When a neutral Al vacancy (5-fold site) in Al3ZnAg4La2 (space group C222) (30-atom simulation cell) is calculated with vdW-DF2, the density of states within about 0.4 eV of the Fermi level is 0.712 states/eV per atom.

When Fe10GaAl5 (space group C2) is calculated with DFT-PBEsol, the density of states within about 0.4 eV of the Fermi level is 0.770 states/eV per atom, the spin polarisation near the Fermi level is -37.08 % and the largest spin moment on one atom is 2.277 μB.

We ran r2SCAN+D3(BJ)-ATM+SOC on Sb substituting for Ta (site 2 of 2) in TiTa2WN4 (space group P3m1) (25% Sb) and found that its density of states within about 0.4 eV of the Fermi level is 0.280 states/eV per atom.

When a neutral B vacancy (site 3 of 3) in Ir3Mo2B5 (space group Imm2) (50-atom simulation cell) is calculated with r2SCAN+SOC, the density of states within about 0.4 eV of the Fermi level is 0.349 states/eV per atom.